Within harmonic transition-state theory on rev-vdW-DF2, the reaction cyclo[C(CH3)(NCH3)N(CH3)SiH]* → cyclo[C(CH3)(NCH3)N(CH3)Si]* + H* on Ni(111) (remark: this method missed its lab check on barriers; a bond is so stretched that an adsorbate may be little more than its pieces; no saddle was found on the path) is found to have a base-10 logarithm of the per-site reverse rate constant in s⁻¹ at 300 °C and unit coverages of 8.4.
Within r²SCAN+rVV10, Ag(111)-supported Mn5 cluster (not reacted with the substrate) (remark: this method missed its lab check) is found to have a heaped or upright minus flat-lying energy difference of 0.51 eV.
Within r²SCAN ΔSCF, the point defect As_Te in sphalerite-type cadmium(II) telluride (charge -1, atom: Cd with 1 As at 2.59 Å and 3 Te at 2.89 Å, 2.6 Å from the defect) (remark: such values missed their lab check, which had only other elements) is found to have a Cd 3d core-level shift relative to the perfect crystal of -0.60 eV, an initial-state contribution to the Cd 3d core-level shift relative to the perfect crystal of -0.57 eV and a final-state term of the Cd 3d CLS (referenced to the defect-free bulk) of -0.03 eV.
the aqueous equilibrium [Co(C5H7O2)(H2O)4]²⁺ ⇌ [Co(C5H7O2)(OH)(H2O)3]⁺ + H⁺ (ligand, in any protonation state: acetylacetonate) was studied in DLPNO-CCSD(T)/CBS//B3LYP-D4 plus ωB97M-V/SMD solvation with no outer waters and a literature proton hydration energy (remark: the same calculation in ωB97M-V/SMD missed its lab check; the method's mean absolute error on like measurements is 4.4 log units), where its −log₁₀ K_a (T = 25 °C) equals -0.6.
Within LAK ΔSCF on r²SCAN geometries, the nearest metal to an H on metal at an O vacancy holding one H (charge +1) in amorphous Ga2O3 (remark: not checked against measurements; a learned potential made the glass; without the cell's charged background, about 0.2 eV higher per unit of positive charge; some sites include a lasting rearrangement of the glass) is found to have a mean Ga 2p core-level binding-energy shift over 24 Ga sites (relative to the Ga mean in the defect-free film) of 0.16 eV, a lowest shift in Ga 2p core-electron binding energy (ΔCEBE) among 24 gallium sites, measured from the gallium mean in the defect-free film of -0.30 eV, a Ga 2p chemical shift with respect to the average Ga 2p binding energy in the defect-free film, highest of 24 sites where that atom is gallium of 0.66 eV, a mean Ga 2p binding-energy shift of the 14 sites coordinated by 3 O and 1 H, referenced to the mean for Ga in the defect-free film of 0.11 eV and a mean Ga 2p binding-energy shift of the 10 sites coordinated by 4 O and 1 H, referenced to the mean for Ga in the defect-free film of 0.23 eV.
Within r²SCAN on PBEsol geometries, randomly placed Zr atoms on Al sites in Al (Fm-3m) (5.8 per 100 lattice sites) is found to have an electronic density of states at the Fermi energy, N(E_F) of 0.40 states/(eV atom).
Within PBEsol + non-self-consistent spin-orbit coupling on rescaled r²SCAN geometries, a free-standing 1.48 nm thick (11-20) film of Pd2Al3 (P-3m1) (7 atomic layers, 300 K, current along [0001]) (remark: not checked against measurements) is found to have a width-normalized ballistic conductance of 9.71 G₀/nm, an area-specific ballistic conductance G_bal/A of 0.511 ×10¹⁵ S/m², a ballistic conductance per unit area relative to bulk of 1.14 and a ratio of electrical conductivity to that of the bulk for a common constant relaxation time of 0.876.
Within B3LYP-D4/C-PCM, the second transition state in the aqueous cleavage of the Si-H bond of Si-H on the dimer of a nine-atom cage cut from Si(100) and capped with H (a cluster model of silicon) by OH⁻ with N(CH3)4⁺ (3 further explicit waters, etchant at 1 mol/L, its parts already together, associative path; at this point: Si-H breaks and H transfer) is found to have a Si–H(leaving group) distance of 2.119 Å and a magnitude of the imaginary frequency ν‡ of 1259 cm-1.